Relaxed structures from a DFT study of the aqueous cleavage of the In-P bond of In(OH)2(H2O)-PH2 (a cluster model of InP) by OH⁻; 4 further explicit waters, hydrolysis

They can include metastable forms and fragments. Learned potentials proposed many of the starting structures.

The reactants' complex (15 H, 1 In, 8 O and 1 P atoms, charge -1, singlet), relaxed in B3LYP-D4 in a continuum of water:
25
pbc="F F F"
O -1.177 -1.169 -1.945
In -0.44 0.775 -1.597
O -1.417 1.194 0.234
O 1.488 0.456 -0.758
P -0.692 2.458 -3.456
O -1.665 -0.765 2.067
O 0.926 1.888 1.504
O 1.698 -1.859 0.625
O -0.927 -2.729 0.212
O 1.024 -0.495 2.966
H -0.814 -1.525 -2.769
H -2.185 1.768 0.099
H -1.633 -0.032 1.393
H 2.175 0.65 -1.413
H 0.212 1.771 -4.314
H 0.311 3.318 -2.928
H -0.789 -0.708 2.508
H 1.367 1.458 0.729
H -0.019 1.81 1.224
H 1.669 -1.03 0.075
H 0.815 -2.272 0.473
H -1.03 -2.197 -0.628
H -1.265 -2.121 0.91
H 1.031 0.411 2.576
H 1.336 -1.054 2.214

The products' complex (15 H, 1 In, 8 O and 1 P atoms, charge -1, singlet), relaxed in B3LYP-D4 in a continuum of water:
25
pbc="F F F"
O -2.908 -0.973 -1.62
In -1.01 -0.966 -0.795
O -0.898 -1.542 1.201
O 0.209 -2.402 -1.673
P -2.608 1.388 2.088
O 2.666 -1.6 -0.856
O -0.147 0.934 -1.017
O 1.73 -1.138 1.748
O 1.076 1.593 1.357
O 2.367 0.982 -1.92
H -3.437 -0.286 -1.186
H -1.395 -0.889 1.725
H 1.801 -1.957 -1.193
H 0.13 -2.376 -2.638
H -1.989 2.539 2.64
H -2.674 1.9 0.766
H 2.135 -1.314 0.867
H -0.779 1.553 -1.414
H 2.689 -0.687 -1.222
H -3.929 1.772 2.439
H 0.765 -1.335 1.604
H 0.587 1.443 0.512
H 1.384 0.69 1.592
H 1.415 1.015 -1.618
H 2.82 1.655 -1.389

An intermediate (15 H, 1 In, 8 O and 1 P atoms, charge -1, singlet), relaxed in B3LYP-D4 in a continuum of water:
25
pbc="F F F"
O -3.357 -0.118 -0.587
In -1.344 -0.358 -0.098
O -0.716 -1.415 1.597
O -0.779 -1.973 -1.356
P -2.075 1.829 1.793
O 1.891 -2.03 -1.421
O -0.024 1.122 -0.823
O 1.971 -1.537 1.328
O 1.93 1.277 1.11
O 2.032 0.594 -2.43
H -3.592 -0.782 -1.254
H -0.945 -0.944 2.411
H 0.889 -2.058 -1.425
H -1.108 -1.822 -2.254
H -2.486 3.05 1.21
H -3.113 1.713 2.747
H 2.042 -1.746 0.366
H -0.496 1.952 -0.994
H 2.086 -1.146 -1.806
H -1.081 2.352 2.651
H 0.988 -1.529 1.487
H 1.216 1.312 0.427
H 2.047 0.31 1.25
H 1.252 0.838 -1.853
H 2.773 1.108 -2.075

An intermediate (15 H, 1 In, 8 O and 1 P atoms, charge -1, singlet), relaxed in B3LYP-D4 in a continuum of water:
25
pbc="F F F"
O -1.479 -2.943 -1.371
In -0.62 -1.236 -0.58
O 1.456 -1.09 -0.436
O -0.646 -0.425 -2.735
P -0.182 0.414 3.431
O 0.646 1.888 -2.845
O -0.752 -2.023 1.555
O 0.08 2.457 -0.282
O 2.096 1.059 1.052
O -1.714 0.456 -0.054
H -1.659 -3.565 -0.651
H 1.831 -0.951 -1.319
H -0.268 -1.051 -3.373
H -0.123 0.426 -2.833
H -0.57 0.009 4.742
H -1.365 1.175 3.195
H 0.497 2.167 -1.896
H -0.58 -1.257 2.235
H -0.077 -2.697 1.746
H 0.843 2.075 0.214
H -0.628 1.76 -0.18
H 1.889 0.241 0.515
H 1.623 0.92 1.898
H 1.605 1.771 -2.928
H -1.904 0.417 0.897
